First-principles data

AuInAt4 [I-4]; GGA-PBEsol; V/N: 41 Å3/atom
zinc-blende AlN, -3% uniaxial strain along [110], other dimensions held; HSE06; calculated E_g: 4.4 eV; vs experiment: unstrained AlN (zincblende, F-43m): band gap 5.34 eV
RbSnSb [P3m1]; PET-OMAD-S (machine-learned potential); minimum optical phonon frequency ω_min at the Γ point (imaginary modes negative): 67.91 cm-1
Sc2AlF9 [P-3m1], -2.4% biaxial strain in the (0001) plane; r²SCAN; static relative permittivity: 6
La2NiGa [P4/mmm]; MACE-MPA-0 (machine-learned potential); V/N: 25 Å3/atom
KIrS2 [P63/mmc]; r²SCAN; V/N: 20 Å3/atom
paramontroseite VO2, +3.6% shear strain between [001] and [100]; r²SCAN; density of states within about 0.4 eV of the Fermi energy: 0.415 states/eV per atom; spin polarization near the Fermi level: 99.93 %; maximum site-projected spin moment: 0.924 μ_B; E_strained − E_unstrained: 2.116 meV per atom; shear stress τ: 1.760 GPa
Al3GaC2O2 [Fmm2]; r²SCAN; static relative permittivity: 12
AuSnAs [P3m1]; GGA-PBEsol; minimum optical phonon frequency ω_min at the Γ point (imaginary modes negative): 96.78 cm-1
Pr2Fe3CuB4 [C222]; PET-OMat-S (machine-learned potential); V/N: 13 Å3/atom
Hf3Fe2Ni [P4/mmm], +3% uniaxial strain along [100], other dimensions held; HSE06 (remark: without LO-TO splitting); highest phonon wavenumber at q = 0 (without LO–TO splitting): 242 cm-1
FeCo4Mn [P3m1]; GGA-PBEsol; calculated E_g: 0.0 eV